DFT results

| Formula | Symmetry | System | Theory | Remark | Result |
|---|---|---|---|---|---|
| Hf-Ti-Al compound HfTi3Al2 | #164 | Nb(Hf) center, 1 in every 6 substituted | DFT (r2SCAN) | - | density of electronic states g(E) within roughly 0.4 eV on either side of the Fermi level 0.903 states/eV per atom |
| yttrium scandium oxide (YScO3) | #148 | (10-11) slab, 9.1 Å thick film | HSE03+SOC | doubtful: it includes the strain energy of another functional's geometry | γ_surf 1.73 J/m2 |
| hafnium zirconium cobalt arsenide (HfZrCoAs) | #11 | (100) slab, 9.9 Å thick film | hybrid DFT (HSE06) | doubtful: it includes the strain energy of another functional's geometry | γ_surf 1.57 J/m2 |
| Zr2RuGe2 | P4/mbm | (100) surface, 6.4 Å film | hybrid DFT (HSE06) | - | WF 4.01 eV |